First-principles data

Formula, Space group, Method, Result
IrGa, P6_3/mmc, DFT (r2SCAN), lowest optical phonon at the zone centre (negative if imaginary) 110.5 cm⁻¹
TaVB4, P6/mmm, DFT (r2SCAN), formation energy -0.7 eV per atom